gaseous Li8(OtBu)8 in the saturated vapor over solid Li8(OtBu)8, molecular crystal, space group I-4, 1 formula unit per primitive cell | rev-vdW-DF2 (remark: this method missed its lab check on differences between like compounds; melting and decomposition are ignored; this method overstates metal-organics' vapor pressures, on average over tenfold; the crystal's structure is less sure, from a coarse mesh; this functional's sublimation energies depend on the pseudopotentials) | mole fraction at the temperature giving a vapor pressure of 1 Torr: 1
gaseous OsC8F6HN2O3 in the saturated vapor over solid Os2(C5HF6N2)2(CO)6 (C5HF6N2 has SMILES FC(F)(F)c1cc(C(F)(F)F)[n-]n1), molecular crystal, space group P-421m, 2 formula units per primitive cell | rev-vdW-DF2 (remark: this method missed its lab check on differences between like compounds; melting and decomposition are ignored; this method overstates metal-organics' vapor pressures, on average over tenfold; this functional's sublimation energies depend on the pseudopotentials) | mole fraction at the temperature giving a vapor pressure of 1 Torr: 5.7e-24
gaseous Al2(dmae)2(Me)4 in the saturated vapor over solid Al2(dmae)2(Me)4, molecular crystal, space group Pccn, 4 formula units per primitive cell, hypothetical packing copied from the In analogue | r2SCAN+rVV10//rev-vdW-DF2 (remark: the same calculation in rev-vdW-DF2 missed its lab check on differences between like compounds; melting and decomposition are ignored) | mole fraction at the temperature giving a vapor pressure of 1 Torr: 1
gaseous GaC6H16N in the saturated vapor over solid Ga2(NiPr2)2H4, molecular crystal, space group C2/c, 2 formula units per primitive cell, hypothetical packing copied from the Al analogue | r2SCAN-D4//rev-vdW-DF2 (remark: the same calculation in rev-vdW-DF2 missed its lab check on differences between like compounds; melting and decomposition are ignored; this method overstates metal-organics' vapor pressures, on average over tenfold; a very soft mode may overstate the entropy and pressure) | mole fraction at the temperature giving a vapor pressure of 1 Torr: 0.0060
gaseous Ta4Cl16F4 in the saturated vapor over solid Ta4Cl16F4, molecular crystal, space group I-4, 1 formula unit per primitive cell | r2SCAN-D4//rev-vdW-DF2 (remark: the same calculation in rev-vdW-DF2 missed its lab check on differences between like compounds; melting and decomposition are ignored) | mole fraction at the temperature giving a vapor pressure of 1 Torr: 0.063
gaseous Nb4F20 in the saturated vapor over solid Nb4F20, molecular crystal, space group C2/m, 1 formula unit per primitive cell | rev-vdW-DF2 (remark: this method missed its lab check on differences between like compounds; melting and decomposition are ignored; this functional's sublimation energies depend on the pseudopotentials) | mole fraction at the temperature giving a vapor pressure of 1 Torr: 0.82
gaseous Nb4Cl16F4 in the saturated vapor over solid Nb4Cl16F4, molecular crystal, space group P-1, 1 formula unit per primitive cell | PBE0-D4//rev-vdW-DF2 (remark: the same calculation in rev-vdW-DF2 missed its lab check on differences between like compounds; melting and decomposition are ignored) | mole fraction at the temperature giving a vapor pressure of 1 Torr: 2.6e-07
gaseous ZnC10H15 in the saturated vapor over solid Zn2(C5Me5)2, molecular crystal, space group P-1, 2 formula units per primitive cell | r2SCAN+rVV10//rev-vdW-DF2 (remark: the same calculation in rev-vdW-DF2 missed its lab check on differences between like compounds; melting and decomposition are ignored; a very soft mode may overstate the entropy and pressure) | mole fraction at the temperature giving a vapor pressure of 1 Torr: 2.8e-11
gaseous ZnC12H24N2S4 in the saturated vapor over solid Zn2(C6H12NS2)4 (C6H12NS2 has SMILES CCN(C(=S)[S-])C(C)C), molecular crystal, space group P21/c, 2 formula units per primitive cell | r2SCAN+rVV10//rev-vdW-DF2 (remark: the same calculation in rev-vdW-DF2 missed its lab check on differences between like compounds; melting and decomposition are ignored) | mole fraction at the temperature giving a vapor pressure of 1 Torr: 1
gaseous Cu4(C3F5O2)4 in the saturated vapor over solid Cu4(C3F5O2)4 (C3F5O2 has SMILES O=C([O-])C(F)(F)C(F)(F)F), molecular crystal, space group P-1, 2 formula units per primitive cell, an ordered model of a disordered crystal | rev-vdW-DF2 (remark: this method missed its lab check on differences between like compounds; melting and decomposition are ignored; this method overstates metal-organics' vapor pressures, on average over tenfold; the crystal's bond lengths may be wrong, to judge by measurements; a very soft mode may overstate the entropy and pressure; this functional's sublimation energies depend on the pseudopotentials) | mole fraction at the temperature giving a vapor pressure of 1 Torr: 1
gaseous WBr4S in the saturated vapor over solid W2Br8S2, molecular crystal, space group P21/c, 2 formula units per primitive cell | r2SCAN-D4//rev-vdW-DF2 (remark: the same calculation in rev-vdW-DF2 missed its lab check on differences between like compounds; melting and decomposition are ignored; the crystal's vibrations may need more k-points) | mole fraction at the temperature giving a vapor pressure of 1 Torr: 1
gaseous Al2(C6H12NO)2(Me)4 in the saturated vapor over solid Al2(C6H12NO)2(Me)4 (C6H12NO has SMILES CC([O-])=NC(C)(C)C), molecular crystal, space group C2 | PBE0-D4//rev-vdW-DF2 (remark: the same calculation in rev-vdW-DF2 missed its lab check on differences between like compounds; melting and decomposition are ignored; this method overstates metal-organics' vapor pressures, on average over tenfold) | mole fraction at the temperature giving a vapor pressure of 1 Torr: 0.13
gaseous CdI2 in the saturated vapor over solid CdI2, layered structure, space group P-3m1, 1 formula unit per primitive cell | rev-vdW-DF2 (remark: this method missed its lab check on differences between like compounds; melting and decomposition are ignored; this functional's sublimation energies depend on the pseudopotentials) | mole fraction at the temperature giving a vapor pressure of 1 Torr: 0.99
gaseous GaC5Cl2H11O2 in the saturated vapor over solid Ga2(mmp)2Cl4, molecular crystal, space group P21/c, 2 formula units per primitive cell | PBE0-D4//rev-vdW-DF2 (remark: the same calculation in rev-vdW-DF2 missed its lab check on differences between like compounds; melting and decomposition are ignored; this method overstates metal-organics' vapor pressures, on average over tenfold) | mole fraction at the temperature giving a vapor pressure of 1 Torr: 0.0010
gaseous Mo2F8O2 in the saturated vapor over solid MoOF4, chain structure, space group P21/c, 8 formula units per primitive cell | PBE0-D4//rev-vdW-DF2 (remark: the same calculation in rev-vdW-DF2 missed its lab check on differences between like compounds; melting and decomposition are ignored) | mole fraction at the temperature giving a vapor pressure of 1 Torr: 0.0011
gaseous TaCl5 in the saturated vapor over solid Ta2Cl10, molecular crystal, space group C2/m, 3 formula units per primitive cell | r2SCAN+rVV10//rev-vdW-DF2 (remark: the same calculation in rev-vdW-DF2 missed its lab check on differences between like compounds; melting and decomposition are ignored) | mole fraction at the temperature giving a vapor pressure of 1 Torr: 1
gaseous Cu2(C11H23N2O)2 in the saturated vapor over solid Cu2(C11H23N2O)2 (C11H23N2O has SMILES CC(C)N=C([N-]C(C)C)OC(C)(C)C), molecular crystal, space group Pbca, 4 formula units per primitive cell | PBE0-D4//rev-vdW-DF2 (remark: the same calculation in rev-vdW-DF2 missed its lab check on differences between like compounds; melting and decomposition are ignored; this method overstates metal-organics' vapor pressures, on average over tenfold) | mole fraction at the temperature giving a vapor pressure of 1 Torr: 1
gaseous AlC12H27O3 in the saturated vapor over solid Al2(OtBu)6, molecular crystal, space group P-1, 1 formula unit per primitive cell, hypothetical packing copied from the In analogue, an ordered model of a disordered crystal | PBE0-D4//rev-vdW-DF2 (remark: the same calculation in rev-vdW-DF2 missed its lab check on differences between like compounds; melting and decomposition are ignored; this method overstates metal-organics' vapor pressures, on average over tenfold) | mole fraction at the temperature giving a vapor pressure of 1 Torr: 4.4e-14
gaseous Os3(CO)12 in the saturated vapor over solid Os3(CO)12, molecular crystal, space group P21/c, 4 formula units per primitive cell | r2SCAN-D4//rev-vdW-DF2 (remark: the same calculation in rev-vdW-DF2 missed its lab check on differences between like compounds; melting and decomposition are ignored; this method overstates metal-organics' vapor pressures, on average over tenfold) | mole fraction at the temperature giving a vapor pressure of 1 Torr: 1